First-principles data

We ran DFT (r2SCAN) on a (100)-oriented surface of PdMg2La [#63] and found that its specific surface energy is 1.01 J m⁻².